Simulation summary

With transition-state theory on rev-vdW-DF2//r2SCAN+rVV10, we obtain for the reaction O-[C4H12NSi]* + Hf(OiPr)4 → O-Hf(OiPr)3* + [C4H12NSi]OiPr (Hf(OiPr)4 = tetraisopropoxohafnium) at a full inhibitor layer of bis(dimethylamino)dimethylsilane (bound by SiMe2(NMe2)2 + H* → SiC4H12N* + C2H7N; 1.7 per nm²) on amorphous HfO$_{2}$ with 6.7 OH/nm² (10 Pa gas pressure, 1.19 nm² cell) (remark: not checked against measurements; crowded by its periodic images; one patch of a glass that a learned potential made; with estimated vibrations) a common logarithm of the forward reaction rate coefficient (per second, from the adsorbed state) at 250 °C of -8.8. Calculations on the reaction Si-H* + Hf(NEtMe)4 → Si-NEtMe* + HfH(NEtMe)3 (Hf(NEtMe)4 = tetrakis(ethylmethylamido)hafnium) on H-terminated 4H-SiC(0001) (one H per surface Si atom) (10 Pa gas pressure, 1.56 nm² cell) with transition-state theory on optB88-vdW//r2SCAN+rVV10 (remark: r2SCAN+rVV10 missed its lab check on sticking probabilities; a lower path may exist; on the hexagonally stacked one of this polytype's two terraces; with estimated vibrations) yield a common logarithm of the forward reaction rate coefficient (per second, from the adsorbed state) at 250 °C of -16.5. With transition-state theory on optB88-vdW//r2SCAN+rVV10, we obtain for the reaction SiH3(NSi2H6) → SiH3* + NSi2H6* at a full inhibitor layer of aniline (bound by aniline → C6H6N* + ½ H2; 2.7 per nm²) on bare W(110) slab (10 Pa gas pressure, 1.48 nm² cell) (remark: not checked against measurements; an unconfirmed saddle; other bonds change too; the true top may be higher; with estimated vibrations) a common logarithm of the forward reaction rate coefficient (per second, from the adsorbed state) at 250 °C of 6.2, a log10 of the reverse rate constant in s⁻¹ at 250 °C of 9.5 and a log10 of the one-way (forward) rate per site in s⁻¹ at 250 °C, with no reverse reaction of 1.0. Calculations on the reaction HfCl4 → HfCl3* + Cl* at a full inhibitor layer of 1-hexene (bound by BuCHCH2 → C6H11* + ½ H2; 2.7 per nm²) on bare Cu(111) slab (10 Pa gas pressure, 1.48 nm² cell) with transition-state theory on rev-vdW-DF2//r2SCAN+rVV10 (remark: not checked against measurements; the inhibitors move aside, over an unknown barrier; the top may be a constrained point on the way into the layer; with estimated vibrations) yield a common logarithm of the forward reaction rate coefficient (per second, from the adsorbed state) at 250 °C of 11.5, a log10 of the reverse rate constant in s⁻¹ at 250 °C of 10.0 and a log10 of the one-way (forward) rate per site in s⁻¹ at 250 °C, with no reverse reaction of 3.0. Calculations on the reaction MoOCl4 → MoOCl3* + Cl* (opening one of the surface's Si-O bonds) on amorphous SiO2 with 4.1 F per nm² (1.45 nm² cell, gas at 10 Pa) with transition-state theory on rev-vdW-DF2//r2SCAN+rVV10 (remark: this method missed its lab check on sticking probabilities; a higher saddle may lie on the way; one patch of a glass that a learned potential made; the slab has a lower form; with estimated vibrations) yield a common logarithm of the forward reaction rate coefficient (per second, from the adsorbed state) at 250 °C of 0.8. With transition-state theory on HSE06-D3(BJ)//r2SCAN+rVV10, we obtain for the reaction O-H* + Ru(EtCp)2 → O-Ru(EtCp)* + EtCpH (Ru(EtCp)2 = bis(ethylcyclopentadienyl)ruthenium) at a full inhibitor layer of butanethiol (bound by BuSH + OH* → C4H9S* + H2O; 5.8 per nm²), less one molecule per cell, on hydroxylated hexagonal La2O3(0001), with 10.0 OH per nm² (1.20 nm² cell, gas at 10 Pa) (remark: not checked against measurements; from a constrained structure, not a true saddle; the slab has a lower form; the surface has many forms, and lower ones may exist; with estimated vibrations) a common logarithm of the forward reaction rate coefficient (per second, from the adsorbed state) at 250 °C of -55.3. With transition-state theory on rev-vdW-DF2//r2SCAN+rVV10, we obtain for the reaction RuO4 → RuO4* (between the inhibitors) at a full inhibitor layer of butanoic acid (bound by nPrCOOH → C4H7O2* + ½ H2; 6.3 per nm²) on bare Ru(0001) slab (10 Pa gas pressure, 1.57 nm² cell) (remark: not checked against measurements; from a constrained structure, not a true saddle; the adsorbed precursor is ionized, so this holds only at about one per cell; the inhibitors move aside, over an unknown barrier; the top may be a constrained point on the way into the layer; with estimated vibrations) a common logarithm of the forward reaction rate coefficient (per second, from the adsorbed state) at 250 °C of -13.7. Calculations on the reaction Si-H* + MoO2(acac)2 → Si-MoO2(acac)* + Hacac (MoO2(acac)2 = bis(acetylacetonato)dioxomolybdenum) on Si(100)-(2×1):H with one H per dimer atom (10 Pa gas pressure, 2.36 nm² cell) with transition-state theory on ωB97M-V//r2SCAN+rVV10 (remark: r2SCAN+rVV10 missed its lab check on sticking probabilities; with estimated vibrations) yield a common logarithm of the forward reaction rate coefficient (per second, from the adsorbed state) at 250 °C of -11.0. Calculations on the reaction Ru(EtCp)2 → Ru(EtCp)* + EtCp* (opening one of the surface's Si-N bonds; Ru(EtCp)2 = bis(ethylcyclopentadienyl)ruthenium) on amorphous Si$_{3}$N$_{4}$ surface with 4.3 F atoms and 4.3 NH groups per nm² (10 Pa gas pressure, 1.16 nm² cell) with transition-state theory on ωB97M-V//r2SCAN+rVV10 (remark: r2SCAN+rVV10 missed its lab check on sticking probabilities; crowded by its periodic images; its edge-sharing tetrahedra may be unusually reactive; one patch of a glass that a learned potential made; the slab has a lower form; with estimated vibrations) yield a common logarithm of the forward reaction rate coefficient (per second, from the adsorbed state) at 250 °C of -16.7. Calculations on the reaction O-[C6H11]* + Hf(NMe2)4 → O-Hf(NMe2)3* + [C6H11]NMe2 (Hf(NMe2)4 = tetrakis(dimethylamido)hafnium) at a full inhibitor layer of 3-hexyne (bound by hexyne + H* → C6H11*; 2.7 per nm²), less one molecule per cell, on amorphous MoO$_{3}$ with an OH density of 4.1 nm⁻², as a model of native Mo oxide (10 Pa gas pressure, 1.46 nm² cell) with transition-state theory on optB88-vdW//r2SCAN+rVV10 (remark: not checked against measurements; from a constrained structure, not a true saddle; its electronic state is in doubt; one patch of a glass that a learned potential made; with estimated vibrations) yield a common logarithm of the forward reaction rate coefficient (per second, from the adsorbed state) at 250 °C of -2.6. Calculations on the reaction Al(iBu)3 → Al(iBu)2* + iBu* (Al(iBu)3 = triisobutylaluminium) at a full inhibitor layer of butanethiol (bound by BuSH → C4H9S* + ½ H2; 5.9 per nm²) on bare Mo(110) slab (10 Pa gas pressure, 1.54 nm² cell) with transition-state theory on optB88-vdW//r2SCAN+rVV10 (remark: not checked against measurements; a surface atom is drawn up, over an unknown barrier; from a constrained structure, not a true saddle; its electronic state is in doubt; the inhibitors move aside, over an unknown barrier; with estimated vibrations) yield a common logarithm of the forward reaction rate coefficient (per second, from the adsorbed state) at 250 °C of -68.4. With transition-state theory on rev-vdW-DF2//r2SCAN+rVV10, we obtain for the reaction [C6H5O]* + Ru(tmm)(CO)3 → [C6H5O]Ru(tmm)(CO)2* + CO (Ru(tmm)(CO)3 = tricarbonyl(trimethylenemethane)ruthenium) at a full inhibitor layer of phenol (bound by phenol → C6H5O* + ½ H2; 5.6 per nm²), less one molecule per cell, on bare TiN(100) surface (10 Pa gas pressure, 1.78 nm² cell) (remark: not checked against measurements; from a constrained structure, not a true saddle; with estimated vibrations) a common logarithm of the forward reaction rate coefficient (per second, from the adsorbed state) at 250 °C of -61.1.